Computed values

We ran PBEsol on HSE06 geometries on substitutional indium neighboring substitutional zinc in diamond cubic elemental silicon (Fd-3m, no. 227) (charge 0, spin 1/2, about Cs symmetry, nucleus: Si with 4 Si at 2.35 to 2.36 Å, 3.78 Å from the atom with the most spin, mean of 2 alike) (remark: the cell is far too small for this state; the isotropic part lacks core polarization) and found that its isotropic part of the ²⁹Si hyperfine tensor is -2.63 MHz and its anisotropic HF interaction constant b for ²⁹Si (defined by A∥ = a + 2b) is -1.69 MHz. We ran DD-PBE0 on HSE06 geometries on a substitutional antimony impurity at the silicon site in β-trisilicon tetranitride (P6_3/m, no. 176) (charge 0, spin 1/2, about Cs symmetry, nucleus: Si with 4 N at 1.67 to 1.74 Å, 3.07 Å from the atom with the most spin, mean of 2 alike) (remark: this charge is never the stable one; the isotropic part lacks core polarization) and found that its isotropic part of the ²⁹Si hyperfine tensor is -6.41 MHz and its anisotropic HF interaction constant b for ²⁹Si (defined by A∥ = a + 2b) is -2.51 MHz. We ran PBEsol on HSE06 geometries on a substitutional fluorine impurity at the carbon site neighboring a silicon-site vacancy in 4H-carborundum (4H polytype, charge 0, spin 1/2, on the hexagonal site of C and the quasi-cubic site of Si, about C1 symmetry, nucleus: Si with 4 C at 1.83 to 1.90 Å, 1.83 Å from the atom with the most spin, the 3rd highest in isotropic coupling's size of 3 such) (remark: the isotropic part lacks core polarization) and found that its isotropic part of the ²⁹Si hyperfine tensor is 18.2 MHz and its anisotropic HF interaction constant b for ²⁹Si (defined by A∥ = a + 2b) is -1.02 MHz.